Calculated properties

## KNa₄Ba [P6̄m2], neutral Ba vacancy, 36-atom cell, chemical potentials of the pure elements
PET-OMAD-S (machine-learned potential) results
formation energy: 0.46 eV